Calculations on the step NH$_3$* + F* -> NH$_2$* + HF* over Al-terminated D0₂₃ ZrAl$_3$(110) with r²SCAN+rVV10//rev-vdW-DF2 (remark: not checked against measurements) yield a reaction energy (each species adsorbed separately) of 1.08 eV. Calculations on the elementary step CH$_2$CHC* → CHCHC* + H* on the Al/Cu-terminated θ-CuAl$_2$(101) surface with RPBE//rev-vdW-DF2 (remark: not checked against measurements) yield a reaction energy (each species adsorbed separately) of 0.26 eV. Calculations on the reaction HfCp(NH)Cl3* → HfCpCl3* + NH* on Hf/N-terminated HfN(100) with rev-vdW-DF2 (remark: this method puts whole depositions too far uphill) yield a reaction energy (each species adsorbed separately) of 1.43 eV. With rev-vdW-DF2, we obtain for the reaction SiH2I2* → SiHI2* + H* on Si-terminated PtSi(011) (axes b < a < c) precovered with 3.8 CH2CHCH2 per nm² (1.58 nm² cell) (remark: not checked against measurements) a reaction energy (each species adsorbed separately) of -0.57 eV. Calculations on the reaction SiCl3* → SiCl2* + Cl* (decomposition of an adsorbed fragment; the group's Cl moves to a surface Si atom that is two bonds from its site, and its Si atom bonds to a surface Ge atom that is two bonds from its site) at the two atoms of one dimer (Si-SiCl3 and Si-Cl) on otherwise clean Si$_{0.5}$Ge$_{0.5}$(001)(2×1) of an unrelaxed epilayer lattice-locked to silicon, −2.0% biaxial strain (2.36 nm² cell) with r²SCAN+rVV10 (remark: not checked against measurements; a state with two lone dangling bonds may have a lower, spin-polarized form; one random arrangement of the alloy) yield a reaction energy of -0.08 eV. With rev-vdW-DF2, we obtain for the elementary step SiHCl$_3$* → SiHCl$_2$* + Cl* on the Co/Si-terminated CoSi(100) surface precovered by 3.2 Me-amd nm⁻² (1.56 nm² cell, Me-amd: N,N'-dimethylacetamidinate) (remark: not checked against measurements; the layer rearranges into a lower form than its reference; the layer has a lower arrangement that the search missed) a reaction energy (each species adsorbed separately) of -0.53 eV. With HSE06-D3(BJ)//r²SCAN+rVV10, we obtain for the etch step H(g) → H (on the site's neighbour Ge), with the surface's Ge-Ge parted (the first reaction of H• near the Ge-Ge back bond of (*Ge)3GeH) on Ge(111) with a monolayer of H (one on each outermost Ge atom) (1.25 nm² cell) (remark: not checked against measurements) a reaction energy (from the separated reactants to the product) of -0.61 eV. Calculations on CH$_3$OH* → CH$_3$* + OH* on CH$_2$CHCH$_2$-precovered Rh(211) (2.8 CH$_2$CHCH$_2$/nm²) (1.07 nm² cell) with optB88-vdW//rev-vdW-DF2 (remark: not checked against measurements) yield a reaction energy (each species adsorbed separately) of -0.33 eV. With rev-vdW-DF2, we obtain for the reaction Ti(CH3CH(CH3)O)* + H* → Ti* + CH3CH(CH3)OH* on Si/Ti-terminated C54-TiSi2(131) (axes a < b < c) (remark: this method puts whole depositions too far uphill) a reaction energy (each species adsorbed separately) of 1.33 eV. Calculations on CH$_2$CN(a) → CHCN(a) + H(a) on RuAl(110)-Al/Ru with r²SCAN+rVV10//rev-vdW-DF2 (remark: not checked against measurements; the slab's lower magnetic state isn't used) yield a reaction energy (each species adsorbed separately) of 0.13 eV. Calculations on the elementary step N$_2$H$_4$* + Cl* ⟶ NH$_2$NH* + HCl* on Cl-precovered Mo(110) at 5.3 Cl per nm² (1.12 nm² cell) with optB88-vdW//rev-vdW-DF2 (remark: not checked against measurements; the layer rearranges into a higher form than its reference, and a lower one may exist; an adsorbed state may be short-lived) yield a reaction energy (each species adsorbed separately) of 0.97 eV. Calculations on the reaction Me-amd* → CH3NC(CH3)NCH2* + H* on Sc/Si-terminated ScSi(010) (axes c < a < b) (Me-amd: N,N'-dimethylacetamidinate) with optB88-vdW//rev-vdW-DF2 (remark: not checked against measurements) yield a reaction energy (each species adsorbed separately) of 0.40 eV.